Computed values

Calculations on a surface O atom (bonded to 3 Hf; 3.9 Å below the adsorbate-free surface's top heavy atom) beside intact adsorbed NbCl5 on a-HfO2 (6.7 OH/nm²) (coverage 0.84 per nm²) with r2SCAN+rVV10 (remark: one small patch, and a learned potential made the glass; a bond of the surface opens) yield a shortest bond length O-Hf of 2.00 Å and a longest bond length O-Hf of 2.17 Å.